compound	symmetry	case	functional	remark	result
orthorhombic ScSbO4	#65	-	r2SCAN	-	calculated smallest direct gap 2.253 eV
Mg3Mn2HgSe6	P3m1	-	MACE-MPA-0 (machine-learned potential)	not the ground state	formation energy -0.81 eV/atom
α-quartz GeO2	P3121	-3% biaxial strain in the (0001) plane	PET-OMAD-S (machine-learned potential)	-	energy relative to the unstrained cell 5.155 meV/atom; mean in-plane stress, positive in tension -2.125 GPa
rhombohedral Na2MgHgF6	#146	-	LDA	doubtful: it includes the strain energy of another functional's geometry	formation energy -2.77 eV/atom
Zr3BN	R-3	-	r2SCAN	-	phonon-limited resistivity at 300 K 107.5 μΩ cm
orthorhombic Cd3STe2	#44	-	r2SCAN	doubtful	mean electronic relative permittivity 6.981; long-wavelength refractive index (mean over directions) 2.642
rhombohedral Sn2Ge3SiN8	#160	+1.5% axial strain in the [0001] direction	PET-OMat-S (machine-learned potential)	-	energy relative to the unstrained cell 2.751 meV/atom; uniaxial stress, positive in tension 5.166 GPa
Ba2Sr2Ag	P4/mmm	-	PET-OMat-S (machine-learned potential)	-	formation energy -0.10 eV/atom